Calculated properties

Compound; Space group; Case; Theory; Remark; Result
reaction Ti(CH3CH(CH3)O)2* → Ti(CH3CH(CH3)O)* + CH3CH(CH3)O* on Si-terminated C54-TiSi2(111); -; -; r2SCAN+rVV10//rev-vdW-DF2; this method puts whole depositions too far uphill; reaction energy with each species adsorbed separately 0.04 eV
In-Ga-Zn oxide (amorphous, 3:2:1 metal atomic ratio); -; "In atom (neighbours O at 2.08, 2.09, 2.14, 2.15 and 2.46 Å; H at 2.02 Å; nearest metal In at 3.16 Å; 2.02 Å from the defect) at an O vacancy holding one H (charge 0; as H on metal; the missing O was bonded to 3 In; nearest metals In at 2.0 Å, In at 2.3 Å, In at 2.5 Å, In at 3.0 Å and In at 3.5 Å)"; LAK on r2SCAN geometries; "a learned potential made the glass; it may ionize in a larger cell; this form is never the stable one in HSE06"; "spin-up minus spin-down s-electron count in the atomic PAW sphere 0.007 electrons; atomic p spin population (PAW sphere) 0.016 electrons; d component of the site-projected spin magnetisation (PAW sphere) 0.005 electrons"
surface reaction cyclo[CH(O)CHCH2CHCHCH](ads) → cyclo[CCH(O)CHCH2CHCH](ads) + H(ads) on Ir(211); -; -; RPBE//rev-vdW-DF2; not checked against measurements; reaction energy with each species adsorbed separately 0.57 eV
a-HfO2 (6.7 OH/nm²); -; "reaction O-[C4H12NSi]* + HfCp2Cl2 → O-Hf(C5H5)2Cl* + [C4H12NSi]Cl (HfCp2Cl2 = dichlorobis(cyclopentadienyl)hafnium) at a full inhibitor layer of bis(dimethylamino)dimethylsilane (bound by SiMe2(NMe2)2 + H* → SiC4H12N* + C2H7N; 1.7 per nm²), less one molecule per cell,, lateral cell area: 1.19 nm²"; ωB97M-V//r2SCAN+rVV10; "not checked against measurements; an unconfirmed saddle; one patch of a glass that a learned potential made"; "apparent activation energy relative to the separated reactants 0.94 eV; activation energy from the adsorbed state 2.40 eV"
one CO2 molecule on a freestanding h-BN monolayer with one hydrogen-passivated nanopore (a six-atom hexagon removed, 6 rim atoms, one H per rim atom); -; -; r2SCAN+rVV10; "r2SCAN+rVV10 missed its lab check on the few such cases measured; the molecule can also react with the sheet"; physisorption binding energy E_b (negative for a bound state) -0.202 eV
binding of neutral C6H9N3O2 to [Ti(OH)4(H2O)2] in water yielding [Ti(C6H8N3O2)(OH)3] and 3 H2O; -; ligand, in any protonation state: L-histidinate; r2SCAN-D4/SMD//B3LYP-D4 with no outer waters; not checked against measurements, and ωB97M-V/SMD's mean absolute error on binding constants is 8.1 log units; logarithm of the equilibrium constant (log_10 K) at 25 °C 11.2
ZB indium phosphide; -; Ba atom occupying an In lattice site; r2SCAN+rVV10 with HSE06 band edges; "not converged with the cell's size; this method missed its lab check"; "(+/0) defect level above the top of the valence band 0.45 eV; (+/0) defect level below the bottom of the conduction band 0.97 eV"
AlSb; F-43m; interstitial Ni, neutral, 1e20 defects/cm³; r2SCAN + T-matrix and Boltzmann transport; this method missed its lab check; "mean phonon-defect scattering rate at 0.5 THz (force-constant perturbation only) 0.016 ns⁻¹; mean phonon-defect scattering rate at 1 THz (force-constant perturbation only) 0.42 ns⁻¹; mean phonon-defect scattering rate at 1.5 THz (force-constant perturbation only) 12 ns⁻¹; mean phonon-defect scattering rate at 2 THz (force-constant perturbation only) 44 ns⁻¹; mean phonon-defect scattering rate at 3 THz (force-constant perturbation only) 31 ns⁻¹"
gaseous TaEt; -; name: ethyltantalum; ωB97M-V//ωB97X-D3(BJ); the singlet is spin-contaminated, so the true gap is probably about twice this; singlet–triplet electronic energy gap (E_S − E_T) 0.32 eV
interstitial oxygen in amorphous Ga2O3; -; site where the 0 charge state forms a peroxide anion, each O coordinated to two Ga, at 1.95 and 2.01 Å for one O and 2.02 and 2.13 Å for the other; DFT (r2SCAN); "a learned potential made the glass; not checked against measurements, and a related check on crystals missed; the RPA puts such levels lower in energy; one site in one model"; (0/2−) defect level below the bottom of the conduction band 1.24 eV
4H-silicon carbide; -; C antisite on the Si site complexed with a Ti atom occupying a Si lattice site, 4H polytype, charge 0, C1 symmetry, local vibrational mode: the 2nd highest of 5 found about its light atoms, mostly of atoms other than the defect's C, in a phonon gap; HSE06 at r2SCAN's lattice; "its lab check passed, but had no case like this; the defect has a further local mode, which wasn't calculated"; harmonic vibrational frequency 712 cm^-1
a-TiO2 (4.1 OH/nm²); -; "reaction O-[C6H11]* + HfCl4 → O-HfCl3* + [C6H11]Cl at a full inhibitor layer of 3-hexyne (bound by hexyne + H* → C6H11*; 2.7 per nm²), lateral cell area: 1.46 nm²"; optB88-vdW//r2SCAN+rVV10; "not checked against measurements; one patch of a glass that a learned potential made"; "ΔE, separated reactants → adsorbed products -1.05 eV; net reaction energy with reactants and products at infinite separation -0.24 eV"
Si2N2O; Cmc21; B on Si's site next to O on N's site, charge 0, atom: Si with 2 O at 1.62 to 1.64 Å and 2 N at 1.72 Å, 1.6 Å from the defect; DFT (r2SCAN); -; "QTAIM atomic charge of Si in the ground state 3.16 e; defect-induced change in the Bader charge on silicon 0.03 e"
chlorine-terminated Ge(001)-2×1 surface; -; "reaction P(SiH3)3(g) + Cl* → P(SiH3)2* + SiH3Cl(g) (exchange with a surface group; the two bonds swap partners) at a surface Ge atom, 2.56 nm² slab cell"; HSE06-D3(BJ)//r2SCAN+rVV10; not checked against measurements; "adsorption energy before reaction (negative if bound) -0.52 eV; net reaction energy including product desorption, from separated reactants to separated products -0.55 eV; reaction energy to the adsorbed product state, referenced to the separated reactants, before desorption -0.71 eV; energy needed to release the adsorbed product into the gas phase 0.16 eV"
decomposition of adsorbed cyclo[CH2CH2CHCHCH2CHCHCH] to adsorbed cyclo[CH2CHCHCHCH2CHCHCH] and adsorbed H on Si-terminated PtSi(011) (cell axes b < a < c); -; -; optB88-vdW//rev-vdW-DF2; "the same calculation in rev-vdW-DF2 missed its lab check; the surface itself rearranges"; forward barrier E_a,fwd, referenced to the adsorbed reactant 0.89 eV
gas-phase reaction In(OtBu)3 + H2O → In(OH)(OtBu)2 + tBuOH; -; -; ωB97M-V//PBE0-D3(BJ); not checked against measurements; "enthalpy change of the reaction at 298 K 8.4 kJ mol⁻¹; free energy change ΔG for the reaction at 298 K, 1 bar -5 kJ mol⁻¹; free energy change ΔG for the reaction at 500 K, 1 bar -17 kJ mol⁻¹; free energy change ΔG for the reaction at 700 K, 1 bar -30 kJ mol⁻¹"